Sb_Al point defect in the uppermost plane of the Al-terminated (110) facet of γ-TiAl, (hkl) based on the 4-atom cell by RPBE on rescaled rev-vdW-DF2 geometries (remark: the same calculation in rev-vdW-DF2 missed its lab check on pure metals) => energy change on replacing one aluminum atom with antimony drawn from gaseous SbH₃ less 3/2 H₂, the removed atom going to solid aluminum -1.89 eV, impurity segregation energy, E(this site) − E(same site type 5.5 Å deep) -1.26 eV
Ti atom occupying an Ta site in amorphous Ta₅₀Si₂₀N₃₀, site-averaged by RPBE on r2SCAN geometries (remark: not checked against measurements; a learned potential made the glass) => E_sub (vs. bulk Ti and bulk Ta) -0.73 eV
S in place of one Rh atom 3.7 Å below the Rh(100) surface by r2SCAN+rVV10 on rescaled rev-vdW-DF2 geometries (remark: the same calculation in rev-vdW-DF2 missed its lab check on pure metals) => substitution energy ΔE_sub (S reservoir: H₂S gas minus H₂, Rh reservoir: solid Rh) 1.26 eV
NiAl(100) slab with one N atom substituted at the Ni site 4.3 Å below its Al-terminated surface, N displaced from the lattice site after relaxation by rev-vdW-DF2 (remark: this method missed its lab check on pure metals; the clean slab may be magnetic) => formation energy of substitutional N on the Ni site relative to NH₃(g) − 3/2 H₂(g) and ferromagnetic Ni(s) 2.04 eV
S in place of one Al atom in the top plane of the Al/Sc-terminated Al3Sc(111) surface by RPBE on rescaled rev-vdW-DF2 geometries (remark: the same calculation in rev-vdW-DF2 missed its lab check on pure metals; metastable, as the impurity lies lower away from the site) => substitution energy ΔE_sub (S reservoir: H₂S gas minus H₂, Al reservoir: solid Al) -0.61 eV, impurity segregation energy, E(this site) − E(same site type 4.9 Å deep) -1.26 eV
Pt in place of one Mo atom 2.5 Å below the Mo(111) surface by rev-vdW-DF2 (remark: this method missed its lab check on pure metals) => energy to replace one molybdenum atom with platinum using the elemental solids as reservoirs 0.50 eV, impurity segregation energy, E(this site) − E(same site type 5.2 Å deep) 0.01 eV
B_Si in NbSi₂(10-12) (Si termination, depth 4.1 Å) by BEEF-vdW on rescaled rev-vdW-DF2 geometries (remark: the same calculation in rev-vdW-DF2 missed its lab check on pure metals) => energy change on replacing one silicon atom with boron drawn from gaseous BH₃ less 3/2 H₂, the removed atom going to solid silicon 0.80 eV
C in place of one Co atom in the top plane of the Co/Si-terminated CoSi2(110) surface by RPBE on rescaled rev-vdW-DF2 geometries (remark: the same calculation in rev-vdW-DF2 missed its lab check on pure metals) => substitution energy with C referenced to gas-phase CH₄ minus 2 H₂ and Co to ferromagnetic bulk Co 3.52 eV, impurity segregation energy, E(this site) − E(same site type 3.8 Å deep) -1.02 eV